Simulation summary

amorphous SiO₂ slab carrying 4.1 F atoms per nm² of surface, etch step (*O)SiF3 + H(g) → *OH + SiF3(g) (H• breaking the last Si-O back bond, from the O side; once the site has reacted with 1 HF), at a site with one Si that starts bonded to F at 1.56, F at 1.57, F at 1.57 and O at 1.61 Å, whose 1.61 Å bond breaks, 1.45 nm² cell by rev-vdW-DF2//r²SCAN+rVV10 (remark: not checked against measurements; one patch of a glass that a learned potential made; one site of one small amorphous model; the surface is metastable, as it has a lower form) → adsorption energy of the pre-reaction complex (negative if exothermic) -0.04 eV, E_rxn (non-interacting products minus non-interacting reactants) 0.42 eV
clean Ge(100)-p(2×2) with buckled dimers, reaction N2H4 → NHNH2* + H* (dissociative adsorption), 1.28 nm² cell by HSE06-D3(BJ)//r²SCAN+rVV10 (remark: not checked against measurements) → precursor-state adsorption energy before reaction (negative = bound) -1.37 eV, overall reaction energy, from the separated reactants to the product -0.88 eV, reaction energy for the lowest-energy site found, from separated reactants to product -1.30 eV